Computed values

Compound	Space group	System	Theory	Remark	Result
CaNbSi2O7	C2	neutral F in an interstitial position, 33-atom simulation cell, with respect to the elemental phases	HSE	doubtful: it includes the strain energy of another functional's geometry	formation energy -3.5 eV
strontium hafnium titanium oxide (Sr2HfTiO6)	C2/m	substitutional Sc on the Ti site, sublattice concentration 1/4	GGA-PBEsol	-	substitution energy 2.0 eV
HgGe2S2	R-3m	(11-20) slab, film 5.4 angstroms in thickness	HSE	-	ionization potential 5.3 eV
NbTe4	C2/c	Ge substituting for Nb, 1 in 6	PET-OMAD-S (machine-learned potential)	-	substitution energy 2.4 eV
lanthanum palladium tin germanide (La2Pd6SnGe)	C2/m	-	GGA-PBEsol	-	density 9.124 g/cm³; mean distance to the nearest neighbour 2.594 Å; lattice constant a 11.73 Å; lattice constant b 5.486 Å; lattice constant c 8.536 Å; β of the conventional cell 132.8 °
L21 TiPd2In	-	(110) slab, film 4.5 angstroms in thickness	r²SCAN	-	density of states within about 0.2 eV of the Fermi level 0.982 states/eV per atom
hafnium telluride (Hf3Te2)	I4/mmm	-	optB86b-vdW+U	-	density of states within about 0.4 eV of the Fermi level 0.666 states/eV per atom
wolframite-type ScNbO4	P2/c	V substituting for Sc, 1 in 4	HSE	-	lattice constant a 4.761 Å; lattice constant b 5.658 Å; lattice constant c 5.069 Å; mean distance from the doped site to its 6 nearest neighbours 2.039 Å; change in volume per atom -1.547 %
X2-yttrium monosilicate	-	substitutional Sr on the Y site (6-fold site), sublattice concentration 1/8	r²SCAN	-	substitution energy 4.5 eV
indium gallium aluminum nitride (In3GaAl2N6)	C2	-	PET-OMat-S+D3(BJ) (machine-learned potential)	-	shear modulus (Hill average) 79.47 GPa; Young's modulus (Hill average) 203.5 GPa; Poisson's ratio (Hill average) 0.280; Vickers hardness (empirical estimate) 12.00 GPa; longitudinal speed of sound in a polycrystal 6.663 km/s; transverse speed of sound in a polycrystal 3.681 km/s
Pt8In	I4/mmm	(001) surface, 7.9 Å film	PET-MAD-S 1.6 (machine-learned potential)	-	surface energy 1.8 J/m²
InCu3Ga4O8	Pmm2	Pb substituting for Ga (site 1 of 2), 1 in 8	HSE	-	substitution energy 4.9 eV
Nb-Pd-Al compound Nb3Pd2Al3	P-62m	-	PET-OMAD-S (machine-learned potential)	-	volume 17 Å³ per atom
ScSb3Se4Te2	Cm	-	rev-vdW-DF2	-	volume 28 Å³ per atom
lanthanum titanium oxide (La4Ti3O12)	R-3	substitutional Y on the La site (6-fold site), sublattice concentration 1/12	GGA-PBEsol	-	substitution energy 0.1 eV
strontium bismuth oxide (SrBi2O6)	P6_3/mcm	(10-11) slab, film 6.6 angstroms in thickness	HISS	-	electron affinity 5.4 eV